Calculated properties

[DD-r2SCAN + one-dimensional multiphonon theory with HSE06 coupling] tetragonal SrTiO3 [I4/mcm, #140], gold substituting for titanium (AuTi), M_tot = 1 μ_B at q = -2, M_tot = 0 μ_B at q = -3 (remark: one charge is never the lowest (negative U); one vibration describes it poorly; depends on the cell's size; may include a distortion of the host itself; such values missed their lab check badly, and real capture can be far faster): electron capture cross section by direct multiphonon emission at 300 K for the defect in charge state -2 = 1.9e-17 cm²
[r2SCAN+rVV10//rev-vdW-DF2] SiH4* dissociation into SiH3* and H* on the Si-terminated (112) surface of tetragonal MoSi2 with 16.9 preadsorbed F atoms per nm², periodic surface cell of 1.24 square nanometres (remark: the same calculation in rev-vdW-DF2 missed its lab check on clean surfaces' barriers; the surface itself rearranges; the layer rearranges into a higher form than its reference, and a lower one may exist; the layer has a lower arrangement that the search missed; may include a further rebuilding of the surface): Ea of the reverse step, with the products adsorbed apart as the reference = 1.19 eV
[r2SCAN (VASP)] C1 Si1 [F-43m, #216], Se_Si at the ISF on the (111) plane, defect charge of 0 (remark: not checked against measurements; the charge may not stay on the guest; a lower structure may be missing): E_seg at the site nearest the fault plane, negative for binding = -0.056 eV, change in the fault energy per 1% of sites (of the Si sites, estimated for a dilute random solution) = 7.1 mJ/m²
[PBEsol on HSE06 geometries] cubic Y2O3 [Ia-3, #206], aluminum substituting for yttrium neighboring hafnium substituting for yttrium (AlY–HfY), charge 0, spin 1/2, on the Y site with 6 O at a mean 2.28 Å and the Y site with 6 O at a mean 2.28 Å, about C1 symmetry, nucleus: Y with 6 O at 2.24 to 2.52 Å, with the most spin (remark: hardly checked against measurements for such a metal; the orbital term is left out, and may be large; the isotropic part lacks core polarization): A_iso(⁸⁹Y) = -66.4 MHz, ⁸⁹Y dipolar hyperfine coupling constant T (A∥ = A_iso + 2T) = -1.92 MHz
[G0W0@ωB97X-D3(BJ)//ωB97X-D3(BJ)] gaseous CoBr, name: cobalt monobromide (remark: not checked against measurements): ionization energy of occupied level 7, counted from the highest, degenerate levels grouped = 11.2 eV, ionization energy of occupied level 8, counted from the highest, degenerate levels grouped = 11.6 eV, ionization energy of occupied level 9, counted from the highest, degenerate levels grouped = 11.7 eV, ionization energy of occupied level 10, counted from the highest, degenerate levels grouped = 22.6 eV
[rev-vdW-DF2] scission of surface-bound Rh(CH2CHCH2)3 into surface-bound Rh(CH2CHCH2)2 and CH2CHCH2 on Rh(111) predosed with I to 3.8 atoms/nm², periodic surface cell of 1.57 square nanometres (remark: this method missed its lab check on clean surfaces' barriers; any barrier to entering the layer is left out; only an estimate, as no saddle converged): apparent activation barrier, referenced to the gas-phase reactant = -0.90 eV
[HSE06] monoclinic HfO2, strontium substituting for hafnium neighboring tungsten substituting for hafnium (SrHf–WHf), charge -2, spin 1, about C1 symmetry, nucleus: Hf with 7 O at 1.95 to 2.35 Å, 3.43 Å from the atom with the most spin: Voronoi atomic spin population ρ = 0.016 electrons, integrated d spin density inside the atomic PAW sphere = 0.015 electrons
[RPBE] RhAl (CsCl prototype), Σ5 (310)[001] symmetric tilt GB, Ta on Al site, 1 solute atom per 0.84 nm² (remark: not checked against measurements): Rice-Wang embrittlement energy per solute atom, signed negative for embrittlers and positive for cohesion enhancers, solute not redistributed after cleavage = 0.50 eV